Computed values

Crystal & Case & Theory & Remark & Charge state stable throughout the band gap of amorphous HfO$_{2}$ [e] \\
\hline
aluminum on the hafnium site near the interface of a-HfO$_{2}$ on a-SiO$_{2}$ & 0.2 Å into the amorphous HfO2 from interface 2, at a site bonded to 7 O & DFT (r2SCAN) & one site in one model; shallow levels aren't counted & -1 \\